DFT results

crystal, symmetry, system, method, remark, result
Cs2SCl4Br2, I4/mmm, -, r²SCAN, -, total (electronic + ionic) dielectric constant 7.5
MgScInAl, "Pmmm, No. 47", -, HSE, -, calculated bandgap energy 0.00 eV
BaLaCu2As2, P-3m1, -, GGA-PBEsol, -, cell volume per atom 22.4 Å³/atom
ordered Al0.75Ga0.25P0.25As0.25Sb0.5, "Amm2, No. 38", -, GGA-PBEsol, doubtful: the gap is so narrow that the bands may be inverted, directionally averaged hole effective mass (harmonic mean) 0.152 m_e
RbCd2BO3BrCl, "R3, No. 146", -, optB86b-vdW, -, ΔH_mix relative to RbCd2BO3Br2 (R32) and RbCd2BO3Cl2 (R32) -0.671 meV atom⁻¹
Ta2NbSn2, "P4/mbm, No. 127", -, PBEsol+SOC, -, N(E) within ~0.2 eV of E_F 0.631 states/eV per atom
Pb3SnS4, Amm2, +1.6% biaxial strain in the (001) plane, r2SCAN+rVV10, -, cell volume per atom 25.9 Å³/atom
TiPtSi, "F-43m, No. 216", +1% (001) biaxial strain, DD-RSH-CAM, -, calculated bandgap energy 1.41 eV
AgBSe2, "I-42d, No. 122", -, MS-PBEl, doubtful, directionally averaged hole effective mass (harmonic mean) 0.656 m_e
BeHg3S2Se2, "Fmm2, No. 42", +1% (001) biaxial strain, TM, -, "calculated direct gap E_g,dir 0.447 eV"
Zr2Si, P-62m, -, TPSS, -, N(E) within ~0.2 eV of E_F 0.728 states/eV per atom
RbAlTe2, "I4/mcm, No. 140", -, PET-MAD-S 1.6 (machine-learned potential), -, polycrystalline shear modulus in the Voigt-Reuss-Hill approximation 11.96 GPa; Hill Young's modulus E_H 29.91 GPa; elastic modulus C11 32.36 GPa; elastic modulus C12 13.40 GPa; elastic modulus C13 8.31 GPa; elastic modulus C33 58.52 GPa
MgBi2O6, P42/mnm, -0.5% biaxial strain in the (001) plane, r2SCAN+SOC, -, ΔE vs. the undeformed cell 0.445 meV atom⁻¹; ⟨σ_∥⟩ (tension positive) -1.122 GPa
Be5Pt, "F-43m, No. 216", +3.38% shear deformation between [001] and [110], r²SCAN, -, ΔE vs. the undeformed cell 5.342 meV atom⁻¹; shear stress τ 5.595 GPa
Ga2AlB3N2As4, "Cm, No. 8", -, GGA-PBEsol, -, density 5.040 g/cc; average distance from each atom to its closest neighbor 1.915 Å; lattice constant a 17.98 Å; lattice parameter b 3.404 Å; length of lattice vector c 6.005 Å; β (conventional cell) 109.2 deg
3R-molybdenum diselenide, "R3m, No. 160", "+1.5% [1-100] uniaxial strain, lateral dimensions fixed", HSE06+D3, -, frequency of the lowest Γ-point optical mode (negative values denote imaginary frequencies) 176.1 1/cm